Simulation summary

Within r2SCAN+rVV10, ordered Sn₀.₁₂₅Ge₀.₇₅Si₀.₁₂₅ in I4̄, no. 82 is found to have a density of 5.14 g/cm³, an energy above competing phases of 32 meV/atom and a cohesive energy of 4.05 eV/atom. A neutral vacant silicon site in Al₂Si₂Te₇ in C2, no. 5 was studied in r²SCAN, where its change of the net moment by a vacancy equals 0.00 μB. Within r2SCAN+rVV10, the hcp xenon(202̄1) surface is found to have a surface energy of 0.1 J/m². Within HSE06+D3, AlInAg₂Te₄ in I4̄2m, no. 121 is found to have a net magnetic moment of 0.0 μB per atom. Within r²SCAN, V₃O₇ (trivanadium heptaoxide) in Pmmn, no. 59 is found to have a largest atomic moment of 0.56 μB, a magnetisation of 0.00 T and a lead of parallel spins over the best other order of -4 meV per magnetic atom. Sc2Hf2N3F2 in R-3m was studied in r²SCAN, where its volume equals 12 Å³ per atom. BaGa4O7 in C2/c was studied in r²SCAN, where its shear modulus equals 37 GPa and its Young's modulus equals 99 GPa. Mg₁₆Ge₁₆Sb₃₁H in P2, no. 3 was studied in HSEsol, where its formation energy equals -0.1 eV per atom. Ni₇H₈ in Fm3̄m, no. 225 was studied in r²SCAN, where its formation energy equals 0.0 eV per atom. Ni₇Ta₃Sb₂ in P4̄m2, no. 115 was studied in r²SCAN, where its density equals 10.71 g/cm³, its energy above competing phases equals 174 meV/atom, its cohesive energy equals 5.28 eV/atom and its states at Fermi level equals 0.59 per eV per atom. Within r²SCAN, Mo₇Al₃N₁₂ in P312, no. 149 is found to have a shear modulus of 177 GPa and a Young's modulus of 439 GPa. V₇Gd₈O₂₄ in P1̄, no. 2 was studied in HSE, where its calculated band gap equals 1.7 eV. The (01-11) surface of Nd3Ac5O12 in P3m1 was studied in r²SCAN, where its surface energy equals 0.9 J/m². Within r²SCAN, Pt₃NiSi₄ in Pm, no. 6 is found to have a density of 10.97 g/cm³, an energy above competing phases of 4 meV/atom, a cohesive energy of 5.68 eV/atom and a states at Fermi level of 0.26 per eV per atom. Within r²SCAN, Be₂Y₂CaP₄ON₁₀ in P4bm, no. 100 is found to have a calculated band gap of 3.7 eV. ordered AlSe₀.₂₅S₀.₇₅ in P6₃/mmc, no. 194 was studied in r2SCAN+rVV10, where its formation energy equals -1.0 eV per atom. Within r²SCAN, the Hf₄InS₈(210) surface in F4̄3m, no. 216 is found to have a surface energy of 0.5 J/m². Within r2SCAN+rVV10, ordered Hg₀.₂₅Zn₀.₇₅Se in P4̄3m, no. 215 is found to have a mean surface energy of the equilibrium shape of 0.48 J/m², a flatness of the equilibrium shape of 1, an elongation of the equilibrium shape of 1, a sphericity of the equilibrium shape of 0.93 and a formation energy of a 5 nm particle of -0.571 eV per atom. Ga₁₅ScO₂₄ in R3, no. 146 was studied in HSE, where its formation energy equals -2.0 eV per atom. CaSr₂Li₂Na₂Si₂N₆ in P1, no. 1 was studied in r²SCAN, where its density equals 3.40 g/cm³, its energy above competing phases equals 63 meV/atom and its cohesive energy equals 4.21 eV/atom. The (111) surface of Ga8Al7Ge2SiAs14 in Fmm2 was studied in r²SCAN (remark: on the GaAl3As4 side of (111), N next to Al, H to As), where its barrier to splitting adsorbed NH3 in r2SCAN equals 1.25 eV, its energy of NH3's fragments side by side in r2SCAN equals -0.54 eV and its transition-state energy for splitting NH3 in r2SCAN equals -0.4 eV. the Hf₅ScC₆(131) surface in C2/m, no. 12 was studied in the study of adsorption in HSE06 (starting from r2SCAN's structures), where its adsorption energy of H by HSE06 equals -1.30 eV. Nb₂SnBiS₄ in R3̄m, no. 166 was studied in r2SCAN+rVV10, where its net magnetic moment equals 0.0 μB per atom. Within r²SCAN, Ga₂Zr in Cmmm, no. 65 is found to have a shear modulus of 70 GPa and a Young's modulus of 174 GPa.